Simulation summary

According to DFT (PBEsol), AlB2-type tantalum diboride has an electrons' mean free path at 300 K of 6.662 nm.

According to r2SCAN meta-GGA, bcc molybdenum has an electrons' mean free path at 300 K of 13.28 nm.